monoclinic NaSiSe2 (space group P2/c) by the study of doping limits (r2SCAN+rVV10, against HSE06's band edges) → Fermi-level limit for hole doping, measured upward from the top of the valence band 0.94 eV, n-type doping limit (E_CBM − E_F) 1.05 eV, lesser of the p-type doping limit above E_V and the n-type doping limit below E_C 0.94 eV
NbAgZn (space group Cmme) by r²SCAN → net magnetic moment μ 0.0 Bohr magnetons per atom
orthorhombic SnZnLiSbO6(100) (space group Pnn2) by band alignment in G0W0 (on r2SCAN's bands) → E_vac − E_VBM at the G0W0 level 7.45 eV, G0W0 electron affinity of the most stable surface 2.85 eV
NaLi2As (space group Fm-3m) by r2SCAN+rVV10 → formation energy from the elements -0.7 eV per atom